Crystal  System  Functional  Remark  Ru 3d chemical shift with respect to RuO₄ vapour (solid's binding energy from the Fermi level, vapour's from the vacuum level) [eV]  Ru 3d core-level shift relative to the mean binding energy inside the electrode [eV]  Initial-state (IS) term of the Ru 3d core-level shift (CLS) with the mean line inside the electrode set to zero [eV]  Final-state term of ΔEB(Ru 3d) relative to the mean EB in the electrode interior [eV]
amorphous Al2O3 between Ru(0001) electrodes  Ru atom (bonded to 12 Ru at 2.61 to 2.73 Å; 4.2 Å into the electrode from the electrode's outer plane) in a stack  PBEsol ΔSCF on r²SCAN geometries  atoms' shifts narrowly missed their lab check; one small model of the interface; the stack has a lower, rebuilt form  -14.57  0.00  0.00  0.00